O vacancy with added 2 H near the interface of La-doped HfO2/SiO2 on Si(001), 0.2 Angstrom into the amorphous HfO2 layer from interface 2, the first SiO2–HfO2 interface
functional: r²SCAN
remark: one site in one model; not checked against measurements
binding energy (positive if bound) relative to 2 free H atoms (charge +1 before and after): 4.51 eV
binding energy (positive if bound) relative to 2 free H atoms (charge 0 before and after): 5.55 eV

V_O + 2 H near the a-Al2O3/a-SiO2 interface, at a depth of 1.7 Å in amorphous SiO2 from interface 1
functional: HISS
remark: one site in one model; not checked against measurements
binding energy (positive if bound) relative to 2 free H atoms (charge +2 before and after): 5.98 eV
binding energy (positive if bound) relative to 2 free H atoms (charge +1 before and after): 3.29 eV
binding energy (positive if bound) relative to 2 free H atoms (charge 0 before and after): 3.93 eV
binding energy (positive if bound) relative to 2 free H atoms (Fermi level at mid-gap of amorphous Al2O3): 5.98 eV
binding energy (positive if bound) relative to 2 free H atoms (Fermi level at the CBM of amorphous Al2O3): 3.93 eV

an S vacancy with added 2 H near the interface of amorphous SiO2 on monolayer MoS2, 1.5 Å into the monolayer MoS2 from interface 1
functional: HISS
remark: one site in one model; a nearby site is lower; a lower state of another sort isn't counted; includes a wider rearrangement of the stack; not checked against measurements
binding energy (positive if bound) relative to 2 free H atoms (charge -2 before and after): 4.35 eV
binding energy (positive if bound) relative to 2 free H atoms (Fermi level at the CBM of monolayer MoS2): 4.77 eV

complex of one oxygen vacancy and 2 hydrogen atoms near the m-HfO2(001)/a-SiO2 interface, located in the monoclinic-phase HfO2, 5.9 Å off interface #1
functional: HISS
remark: one site in one model; its depth differs with its charge; not checked against measurements
binding energy (positive if bound) relative to 2 free H atoms (charge +2 before and after): 6.30 eV
binding energy (positive if bound) relative to 2 free H atoms (charge +1 before and after): 4.57 eV
binding energy (positive if bound) relative to 2 free H atoms (charge 0 before and after): 5.57 eV
binding energy (positive if bound) relative to 2 free H atoms (charge -1 before and after): 5.59 eV
binding energy (positive if bound) relative to 2 free H atoms (charge -2 before and after): 6.13 eV
binding energy (positive if bound) relative to 2 free H atoms (Fermi level at mid-gap of monoclinic HfO2): 6.30 eV